First-principles data

| Formula | Symmetry | System | Functional | Computed electronic band gap [eV] |
|---|---|---|---|---|
| PtLaGeSi | Cmcm | - | hybrid DFT (HSE06) | 0.00 |
| Pt3S2Te2Se2 | - | isolated sheet, +2% biaxial strain in its plane | PBE0@PBE | 2.08 |
| BaNaTeF | P4/nmm | - | RS-DDH | 3.97 |
| MoW2Se6 | P-6m2 | -1.5% biaxial strain in the (0001) plane | HSE06+D3 | 1.60 |
| PbCd3S4 | Pm | +2.25% biaxial strain in the (001) plane | hybrid DFT (HSE06) | 1.61 |
| PtIrBaO6 | P312 | +1% biaxial strain in the (0001) plane | M06-SX | 1.47 |
| Cu2CaO3 | Pmmn | +3% uniaxial strain along [100], other dimensions held | DFT (r2SCAN) | 0.00 |
| AgC2N3 | Cmcm | +1% uniaxial strain along [001] | hybrid DFT (HSE06) | 4.07 |